Computed values

| Crystal | Functional | Remark | Result |
|---|---|---|---|
| monoclinic Ga₂O₃(100) on a MgO(100) substrate | HSE06 | this method missed its lab check | valence offset (film less substrate) -0.67 eV; conduction offset (film less substrate) -3.17 eV |
| Cmc21 Ca3Ti2O7(100) on Fm-3m HoN(100) | r2SCAN+rVV10 with HSE06 band edges | 4f levels left out | valence offset (film less substrate) -2.52 eV; conduction offset (film less substrate) 0.69 eV |
| ZnSnAs₂(110) on a CuGaTe₂(110) substrate | r2SCAN+rVV10 | not checked against measurements | valence offset (film less substrate) -0.31 eV; conduction offset (film less substrate) -0.64 eV |
| F-43m CuBr(100) on P-4m2 AlInP2(001) [zincblende (100)], fit 4 | r2SCAN+rVV10 with HSE06 band edges | this method missed its lab check | valence offset (film less substrate) 0.19 eV; conduction offset (film less substrate) 0.19 eV |
| Ge₄As₂Te₇(0001) on a Ba₄Ta₂O₉(0001) substrate | r2SCAN+rVV10 with HSE06 band edges | - | valence offset (film less substrate) 0.54 eV |
| NaF(100) on a MgTe₂(100) substrate | r2SCAN+rVV10 with HSE06 band edges | - | valence offset (film less substrate) -3.12 eV; conduction offset (film less substrate) 3.97 eV |
| Bi₂GeTe₄(0001) on a PbCl₂(001) substrate | r2SCAN+rVV10 with HSE06 band edges | - | valence offset (film less substrate) 2.03 eV |
| BeTe(110) on a CaSc₂O₄(001) substrate | r2SCAN+rVV10 with HSE06 band edges | - | valence offset (film less substrate) 2.93 eV; conduction offset (film less substrate) 0.11 eV |
| ZnGa₂O₄(110) on a Cu₃NbSe₄(110) substrate | r2SCAN+rVV10 with HSE06 band edges | - | valence offset (film less substrate) -2.76 eV; conduction offset (film less substrate) -0.49 eV |
| MnF₂(100) on a LaScO₃(001) substrate | r2SCAN+rVV10 with HSE06 band edges | - | valence offset (film less substrate) 0.53 eV; conduction offset (film less substrate) -0.49 eV |
| SrZnF₄(112) on a Ba₂ZrS₄(110) substrate | r2SCAN+rVV10 with HSE06 band edges | - | valence offset (film less substrate) -4.34 eV; conduction offset (film less substrate) 1.95 eV |
| GaAs(110) on an AlInAs₂(112) [zincblende (110)] substrate, coincidence cell 2 | HSE06 | not checked against measurements | valence offset (film less substrate) 0.12 eV; conduction offset (film less substrate) 0.04 eV |
| Cs₂TeBr₆(111) on a hexagonal MoTe₂(0001) substrate | r2SCAN+rVV10 with HSE06 band edges | - | valence offset (film less substrate) -1.17 eV; conduction offset (film less substrate) 0.06 eV |
| Te₃SeO₈(001) on an InGaP₂(100) [zincblende (110)] substrate | r2SCAN+rVV10 with HSE06 band edges | - | valence offset (film less substrate) -1.60 eV; conduction offset (film less substrate) 0.54 eV |
| P-4m2 CdZnTe2(112) [zincblende (110)] on P-4m2 InGaSb2(112) [zincblende (110)], fit 2 | r2SCAN+rVV10 with dielectric-dependent hybrid r2SCAN band edges | not checked against measurements | valence offset (film less substrate) -0.92 eV; conduction offset (film less substrate) 0.84 eV |
| WSe₂(0001) on a cubic PbTiO₃(100) substrate | r2SCAN+rVV10 with HSE06 band edges | - | valence offset (film less substrate) 0.95 eV; conduction offset (film less substrate) -0.34 eV |